Formula & System & Theory & Remark & Lattice constant a [Å] & Lattice constant b [Å] & Lattice constant c [Å] & Volume per formula unit [Å³] \\
\hline
In/F co-substituted anatase TiO$_2$ with 2 In on the Ti sublattice and 2 F on the O sublattice per 8 f.u. & lowest-energy arrangement identified, zero stress, space group P$\bar{4}$21m, ideal anatase cell setting with a ≤ b & r2SCAN+rVV10 & not checked against measurements & 3.808 & 3.808 & 10.199 & 36.98 \\